First-principles data

Crystal	System	Method	Remark	Result
vitreous La2O3	reaction La-O + H2O → La-OH + H-O of one molecule with one La-O bond, one 2.39 Å bond screened for low product energy, nearest neighbours 6 O for the attacked La and 3 La for the leaving O, whose remaining bonds lie 105° and 106° from this one	PBE0-D3(BJ) on r2SCAN+rVV10 geometries	the same calculation in r2SCAN+rVV10 missed its lab check on reaction energies; a learned potential made the glass; other bonds change too; the search is unsure in glasses with a metal; the molecule falls apart with no barrier; the attacked bond doesn't fully break	ΔE_rxn (vs. free molecule + empty glass, negative = favourable) -2.18 eV
Si0.5Ge0.5(100)-(2×1) with one Cl per dimer atom	etch step (*GeCl)(*Si)2SiCl + H(g) → Si-H-Si, with the radical bridging the two atoms whose bond has parted (H• breaking the Si-Si back bond), Si site with starting neighbours Cl 2.05 Å, Si 2.35 Å, Si 2.36 Å, Ge 2.47 Å, cell area 1.22 nm²	RPBE//r2SCAN+rVV10	not checked against measurements; its electronic state is in doubt; one random arrangement of the alloy	reaction energy referenced to the separated reactants -0.45 eV
*CNH2 → *CNH + *H on NiAl(100) (Al-terminated)	-	rev-vdW-DF2	not checked against measurements	ΔrE for separately adsorbed species -0.98 eV
the reaction Rh(acac)(cod)* + O* → Rh(CH3C(O)CHC(CH2)O)(cod)* + OH* on Rh(211)	acac: acetylacetonate, cod: 1,5-cyclooctadiene	rev-vdW-DF2	this method puts whole depositions too far uphill	ΔrE for separately adsorbed species -0.64 eV
hydrogen-passivated (2×1) reconstruction of the germanium (001) surface, outside the reaction site	reaction Si2Cl6(g) → SiCl3* + SiCl3* (dissociative adsorption) at the two atoms of one dimer (bare Ge and bare Ge), 2.56 nm² surface cell	RPBE//r2SCAN+rVV10	not checked against measurements; other bonds change too	energy of reaction, from isolated reactants to product -0.63 eV
reaction HCl* + O* → OH* + Cl* on Al/Cu-terminated η2-CuAl(001) (axes b < c < a)	-	r2SCAN+rVV10//rev-vdW-DF2	not checked against measurements	ΔrE for separately adsorbed species -1.77 eV
α-quartz SiO2(0001) with 9.7 F per nm²	etch step (*O)2SiF2 + ClF3(g) → (*O)SiF3 + *OClF2 (ClF3 breaking the Si-O back bond), 1.44 nm² cell	rev-vdW-DF2//r2SCAN+rVV10	not checked against measurements	minimum ΔE_rxn over the sites sampled (separated reactants → product) 0.49 eV
AlClF* → AlF* + Cl* step on Al-terminated D0₂₃-ZrAl3(110)	-	rev-vdW-DF2	this method puts whole depositions too far uphill	ΔrE for separately adsorbed species 0.23 eV
otherwise adsorbate-free InP(110) surface	reaction C(CH3)3* → H* + CH2C(CH3)2(g) (β-hydride elimination; the group's β H atom goes to a surface P atom that is bonded to its site) at two bonded surface atoms (In-C(CH3)3 and bare P), 1.47 nm² surface cell	r2SCAN+rVV10	not checked against measurements	energy of reaction to the separated products 1.11 eV
reaction H2* → 2 H* on Si-terminated MnP-type RhSi(011) (axes b < a < c) precovered with 8.8 Cl per nm²	surface cell area 1.58 nm²	RPBE//rev-vdW-DF2	not checked against measurements	ΔrE for separately adsorbed species -0.48 eV
SiH3CH3* → SiH2CH3* + H* on Si-terminated Mo3Si(110) with 17.7 Si/nm² preadsorbed	surface cell area 1.35 nm²	rev-vdW-DF2	not checked against measurements; the surface itself rearranges; the layer rearranges into a lower form than its reference; the search may have missed a lower arrangement of the layer	ΔrE for separately adsorbed species -0.56 eV
vitreous GeSe	reaction Ge-Se + CH3OH → Ge-OCH3 + H-Se of one molecule with one Ge-Se bond, at one 2.41 Å bond picked for a low transition state and for a low product, with the attacked Ge bonded to 1 Se and 3 Ge, and the leaving Se to 2 Ge at an angle of 113° to the bond	rev-vdW-DF2 on r2SCAN+rVV10 geometries	the same calculation in r2SCAN+rVV10 missed its lab check on reaction energies; a learned potential made the glass; the attacked bond doesn't fully break	ΔE_rxn (vs. free molecule + empty glass, negative = favourable) 0.30 eV